Q: What does DFT-PBEsol give for monoclinic BiSb7P6Se2 (Cm, monoclinic)?
A: The average distance between Bi and its 6 nearest neighbours is 2.907 angstrom and the average distance between Sb and its 6 nearest neighbours is 2.880 angstrom.

Task: estimate the HISS result for P substituting for B in Co21Ga2B6 (Fm-3m) (1 in 6) (remark: doubtful: the cells may be in different spin or electronic states, so their differences needn't come from the stated change).
Answer: DOS within ~0.4 eV of EF 0.200 states/eV per atom, near-EF spin polarization -17.92 %, net spin magnetisation per cell 33.85 μ_B and maximum local spin moment 2.014 μ_B

Q: What does optB88-vdW give for the neutral selenium self-interstitial (Se_i) in monoclinic ordered Sn0.5Ge0.5Se (Cm, monoclinic) (48-atom supercell, referenced to the pure elements) (remark: doubtful: it includes the strain energy of another functional's geometry)?
A: The formation enthalpy is 2.59 eV.

Q: What does DFT-r2SCAN give for MoPt (Pmma)?
A: The calculated energy band gap is 0.00 eV.

Task: estimate the BEEF-vdW result for the (010) surface of Ti6O (Cmmm) (8.1 Å film).
Answer: DOS within ~0.2 eV of EF 1.396 states/eV per atom

Task: estimate the TM result for the (110) surface plane of tetragonal La5As4S (I4/mmm, tetragonal) (9.1 Å thin film) (remark: doubtful: it includes the strain energy of another functional's geometry).
Answer: surface energy per unit area 0.73 J m-2

Q: What does HSE12s give for Co10InRh3Ni2 (Pm)?
A: The magnetic moment per atom is 1.55 μ_B/atom.

Task: estimate the PET-MAD-S 1.6 (machine-learned potential) result for a boron-for-carbon substitution (B_C) (site 4 of 4) in monoclinic Hf5Ta2C7 (hafnium tantalum carbide) (C2/m, monoclinic) (1 of 21 replaced).
Answer: ΔE_sub 1.37 eV

Q: What does DFT-PBEsol give for the (11-20) surface plane of trigonal SrCoSeO6 (P312, trigonal) (7.3 Å thin film)?
A: The maximum local spin moment is 1.685 μ_B.

Task: estimate the r2SCAN+D3(BJ)-ATM result for the (101) surface plane of tetragonal V5W4Ru intermetallic (P4/mmm, tetragonal) (8.9 Å thin film).
Answer: DOS within ~0.2 eV of EF 0.898 states/eV per atom

Task: estimate the HISS result for the (100) surface plane of monoclinic RbZnInAs2 (rubidium zinc indium arsenide) (C2/m, monoclinic) (6.7 Å thin film).
Answer: E_vac − E_CBM 2.89 eV

Task: estimate the DFT (LDA) result for a neutral zirconium antisite on the chromium site (Zr_Cr) in alpha-ZrCr2 (24 atoms per supercell).
Answer: DOS within ~0.4 eV of EF 0.932 states/eV per atom